Within PBEsol, TaW3Si8 [I4/mmm] (under uniaxial strain of +3% in the [001] direction) is found to have a DOS within ~0.4 eV of EF of 0.244 states/eV per atom. MgP2H8 [P-3m1] was studied in LDA (remark: doubtful: it relaxed to a cell whose proportions differ from the given one's by over 8%), where its DOS within ~0.4 eV of EF equals 0.213 states/eV per atom. Within r2SCAN, ZrTi3Mo4Si8 [C2] (-2.25% uniaxial strain along [100]) is found to have a DOS within ~0.4 eV of EF of 0.545 states/eV per atom. Within PBEsol, Zr4Hf3N7 [C2/m] (+2% (001) biaxial strain) is found to have a DOS within ~0.4 eV of EF of 0.302 states/eV per atom, a strain energy per atom of 14.07 meV atom⁻¹ and a mean in-plane normal stress in the tension-positive convention of 9.603 GPa. Within r2SCAN, Co3Ni2Si10 [R-3m] (-2% uniaxial strain along [1-100]) is found to have a DOS within ~0.4 eV of EF of 0.209 states/eV per atom, a strain energy per atom of 3.571 meV atom⁻¹ and a longitudinal stress in uniaxial tension (+) or compression (−) of -4.663 GPa. Within PBEsol, NbMoPt4Si6 [Pm] (under uniaxial strain of -1% in the [010] direction) is found to have a DOS within ~0.4 eV of EF of 0.225 states/eV per atom, a strain energy per atom of 0.903 meV atom⁻¹ and a longitudinal stress in uniaxial tension (+) or compression (−) of -1.962 GPa. Within PBE, Mo3ReS5Se3 [Pm] (+1.5% biaxial strain in the (001) plane) is found to have a DOS within ~0.4 eV of EF of 0.290 states/eV per atom. Within r2SCAN, PbSi3C2Ge2 [P3m1] (in the SnSi3C2Ge2 lattice) is found to have a DOS within ~0.4 eV of EF of 0.229 states/eV per atom. Within MS2, Ti3MoSi2C6 [C2] (+2% (001) biaxial strain) is found to have a DOS within ~0.4 eV of EF of 0.445 states/eV per atom. PdIr2GeSi2 [P4mm] (under 4 GPa) was studied in rVV10, where its DOS within ~0.4 eV of EF equals 0.486 states/eV per atom. Fe2Ta4S5Se5 [Cm] (no spin) was studied in RPBE, where its DOS within ~0.4 eV of EF equals 0.406 states/eV per atom. Cu3In5Sn3Sb [Amm2] was studied in WC, where its DOS within ~0.4 eV of EF equals 0.408 states/eV per atom.